Calculated properties

BiGeSbO₆ (P312, No. 149) was studied in G0W0 with spin-orbit coupling, where its computed band gap equals 3.8 eV. BaY₂F₈ (BYF) (C2/m, No. 12) (start: r²SCAN) was studied in GW (G₀W₀@r²SCAN), where its computed band gap equals 11.5 eV. Within r2SCAN meta-GGA, manganese nickel arsenide (MnNi₂As) (Fm-3m, No. 225) is found to have a computed band gap of 0.0 eV. AgPN₂ (I-42d, No. 122) was studied in HSE06 hybrid DFT, where its computed band gap equals 3.4 eV. Within optB86b-vdW, bismuth telluride (Bi₂Te) (P-3m1, No. 164) is found to have a computed band gap of 0.0 eV. Within r2SCAN meta-GGA, Cu(BF₄)F (C2/c, No. 15) is found to have a computed band gap of 1.6 eV. YSAG (yttrium scandium aluminum garnet) was studied in HSE06 hybrid DFT, where its computed band gap equals 6.1 eV. As measured, it has a band gap of 6.0 eV (garnet, 298 K).